Calculated properties

[GGA-PBEsol] La2Ni4AgP3 (P-4m2), neutral Ag-on-Ni antisite (site 1 of 3), 30-atom cell, from the pure elements: formation energy = 1.21 eV
[r2SCAN+D3(BJ)-ATM+SOC] Zr4AlC2Sb (P-6m2), neutral point defect Al_Sb, 32-atom supercell, elemental reference states (remark: doubtful: it includes the strain energy of another functional's geometry): formation energy = 0.34 eV
[PET-MAD-S 1.6 (machine-learned potential)] RaGa2SiSe6 (P1), neutral point defect Se_i, 30-atom supercell, elemental reference states: formation energy = 1.63 eV
[LDA] MgSnO2 (Aem2), neutral point defect Cu_i, 32-atom supercell, elemental reference states (remark: doubtful: it includes the strain energy of another functional's geometry): formation energy = 1.92 eV
[r²SCAN] CaPdAu (C2/m), neutral point defect V_Ca, 36-atom supercell, elemental reference states: formation energy = 1.41 eV
[GGA-PBEsol] LaNiRuGe2 (I-4m2), neutral point defect Ni_Ru, 25-atom supercell, elemental reference states: formation energy = -0.20 eV
[r2SCAN+D3(BJ)] Pt3S2Se2Te2 (C2/m), neutral point defect Se_Te, 27-atom supercell, elemental reference states: formation energy = -0.14 eV
[LDA] MgPb2Se3 (P-3m1), neutral point defect V_Mg, 48-atom supercell, elemental reference states (remark: doubtful: it includes the strain energy of another functional's geometry): formation energy = 3.64 eV
[r2SCAN+D3(BJ)-ATM] Sr3Ga3Ge2TaO14 (P321), neutral point defect V_Sr, 46-atom supercell, elemental reference states: formation energy = 11.56 eV
[GGA-PBEsol] ordered CaSn0.75Ge0.25N2 (R-3m), neutral point defect V_Ca (site 2 of 2), 32-atom supercell, elemental reference states: formation energy = 6.08 eV
[HSE] PtAgCu3 (I4mm), neutral point defect Pt_Cu (next to 9 Cu and 4 Pt), 25-atom supercell, elemental reference states (remark: doubtful: it includes the strain energy of another functional's geometry): formation energy = 0.02 eV
[HSE] ordered W0.5Mo0.5S2, neutral point defect S_W in a sheet, 24-atom supercell, elemental reference states: formation energy = 7.01 eV
[PET-OMat-S (machine-learned potential)] ZrMoN2 (R-3), neutral point defect V_Mo (site 1 of 2), 48-atom supercell, elemental reference states: formation energy = 1.02 eV
[r2SCAN+SOC] Pt2NiCuAl6 (P3m1), neutral point defect V_Al (next to 3 Cu and 3 Pt), 30-atom supercell, elemental reference states: formation energy = 1.76 eV
[rev-vdW-DF2] La2Pt3PdSn2 (P3m1), neutral point defect V_Pd, 32-atom supercell, elemental reference states (remark: doubtful: it includes the strain energy of another functional's geometry): formation energy = 1.01 eV
[HSE] PNO (I2_12_12_1), neutral point defect O_i, 48-atom supercell, elemental reference states: formation energy = 1.48 eV
[r2SCAN+D3(BJ)] Ga3Al2As3Sb2 (Imm2), neutral As vacancy (next to 4 Al), 30-atom cell, from the pure elements (remark: doubtful: it includes the strain energy of another functional's geometry): formation energy = 4.42 eV
[PET-OMAD-S (machine-learned potential)] Sr2AgGe2 (C2/m), neutral C interstitial, 30-atom cell, from the pure elements: formation energy = 1.77 eV
[optPBE-vdW] Ta2NbNi3Al6 (Cm), neutral point defect V_Al (site 4 of 6), 36-atom supercell, elemental reference states: formation energy = 2.32 eV
[MACE-MPA-0 (machine-learned potential)] ZrSn2O6 (P-31m), neutral point defect V_O, 27-atom supercell, elemental reference states: formation energy = 4.53 eV
[GGA-PBEsol] BaCa2Br6 (P-31m), neutral point defect V_Br, 27-atom supercell, elemental reference states: formation energy = 4.17 eV
[r2SCAN+SOC] Ir2CuZn5 (I4/mmm), neutral point defect V_Zn (next to 4 Ir and 8 Zn), 32-atom supercell, elemental reference states: formation energy = 0.92 eV
[LDA] 2H-CrS2 (P6_3/mmc), neutral point defect S_i, Cr-rich case, periodic cell with 24 atoms: formation energy = 3.24 eV
[GGA-PBEsol] TaV2Mn3 (P4/mmm), neutral B interstitial, 24-atom cell, from the pure elements: formation energy = 1.68 eV
[AM05] Sc2CoAl8 (P4/mmm), neutral point defect C_i, 33-atom supercell, elemental reference states (remark: doubtful: it includes the strain energy of another functional's geometry): formation energy = 0.98 eV
[r²SCAN] AuAg5In2 (Pbam), neutral point defect V_In, 32-atom supercell, elemental reference states: formation energy = 0.87 eV
[PET-MAD-S 1.6 (machine-learned potential)] Sn3Ge4Si5 (Pm), neutral Si vacancy (site 4 of 5), 24-atom cell, from the pure elements: formation energy = 1.92 eV
[HSE06+D3(BJ)] Ti2TaMoS8 (Imm2), neutral point defect V_S (site 1 of 4), 24-atom supercell, elemental reference states (remark: doubtful: it includes the strain energy of another functional's geometry): formation energy = 3.73 eV
[r2SCAN+D3(BJ)-ATM] ordered Ga0.75Al0.25As0.5Sb0.5 (Cmm2), neutral point defect Ga_Al, 32-atom supercell, elemental reference states: formation energy = 0.16 eV
[LDA] MgLa2Ni4Sb3 (P-4m2), neutral point defect Mg_Sb (5-fold site), 30-atom supercell, elemental reference states (remark: doubtful: it includes the strain energy of another functional's geometry): formation energy = 2.22 eV
[HSE] La3Ru2Sn7 (P2/m), neutral Sn-on-Ru antisite, 24-atom cell, from the pure elements (remark: doubtful: it includes the strain energy of another functional's geometry): formation energy = 2.07 eV
[MS-B86bl] Mg2ScPd3 (P4/mmm), neutral Pd-on-Mg antisite, 24-atom cell, from the pure elements (remark: doubtful: it includes the strain energy of another functional's geometry): formation energy = 0.69 eV